Simulation summary

Cu₂BeSiSe₄ (I4̄2m) was studied in r²SCAN + SOC (remark: The undoped crystal's own electrons and holes change the coefficient by 10 μV/K or more up to 10¹⁸ per cm³ at 900 K, and the second set's often at heavier doping and lower temperature too. Those values hang on the gap, and on giving electrons and holes the same relaxation time. r2SCAN usually makes a gap too narrow. HSE06 gives these bands a gap of 1.63 eV), where its intrinsic Saa(600 K) equals -399 μV K⁻¹, its intrinsic Saa(900 K) equals -294 μV K⁻¹, its Sc (undoped, 600 K) equals 59 μV K⁻¹ and its Sc (undoped, 900 K) equals 81 μV K⁻¹. Ag₂GeSeS₂ (Cmc2₁) was studied in r²SCAN + SOC (remark: The undoped crystal's own electrons and holes change the coefficient by 10 μV/K or more up to 10¹⁹ per cm³ at 900 K, and the second set's often at heavier doping and lower temperature too. Those values hang on the gap, and on giving electrons and holes the same relaxation time. r2SCAN usually makes a gap too narrow. HSE06 gives these bands a gap of 1.45 eV), where its intrinsic thermopower at 600 K equals -483 μV K⁻¹ and its intrinsic thermopower at 900 K equals -329 μV K⁻¹. ZnInAlTe₃Se (P1) was studied in HSE06 + SOC, where its S (undoped, highest-σ direction, 900 K) equals -2 μV K⁻¹, its intrinsic Seebeck coefficient along the second most conductive axis at 900 K equals -271 μV K⁻¹ and its thermoelectric power of the undoped crystal along its least conducting principal axis at 900 K equals -434 μV K⁻¹. ZrSnS₃ (Pnma) was studied in r²SCAN + SOC (remark: The undoped crystal's own electrons and holes change the coefficient by 10 μV/K or more up to 10¹⁸ per cm³ at 900 K, and the second set's often at heavier doping and lower temperature too. Those values hang on the gap, and on giving electrons and holes the same relaxation time. r2SCAN usually makes a gap too narrow. HSE06 gives these bands a gap of 1.52 eV), where its intrinsic thermopower at 600 K equals -99 μV K⁻¹ and its intrinsic thermopower at 900 K equals -124 μV K⁻¹. Within r²SCAN + SOC, CuPSe (Pnma) (remark: The undoped crystal's own electrons and holes change the coefficient by 10 μV/K or more up to 10²¹ per cm³ at 300 K, up to 10²¹ at 600 K and up to 10²¹ at 900 K, and the second set's often at heavier doping and lower temperature too. Those values, of which some even have their sign reversed, hang on the overlap, and on giving electrons and holes the same relaxation time. r2SCAN can close a real gap) is found to have an intrinsic thermopower at 300 K of -20 μV K⁻¹, an intrinsic thermopower at 600 K of -20 μV K⁻¹ and an intrinsic thermopower at 900 K of -19 μV K⁻¹. Within HSE06 + SOC, ZnSiAsP (I2₁2₁2₁) is found to have an intrinsic thermopower at 900 K of -86 μV K⁻¹. Within r²SCAN + SOC, SrMgSn (Pnma) (remark: The undoped crystal's own electrons and holes change the coefficient by 10 μV/K or more up to 10¹⁹ per cm³ at 300 K, up to 10²⁰ at 600 K and up to 10²⁰ at 900 K, and the second set's often at heavier doping and lower temperature too. Those values, of which some even have their sign reversed, hang on the overlap, and on giving electrons and holes the same relaxation time. r2SCAN can close a real gap. HSE06 gives these bands no gap) is found to have a Sc (undoped, 300 K) of -52 μV K⁻¹, a Sc (undoped, 600 K) of -35 μV K⁻¹ and a Sc (undoped, 900 K) of -23 μV K⁻¹. Within HSE06 + SOC, NiSi3P4 (I-42m) is found to have an intrinsic thermopower at 600 K of 51 μV K⁻¹ and an intrinsic thermopower at 900 K of 16 μV K⁻¹.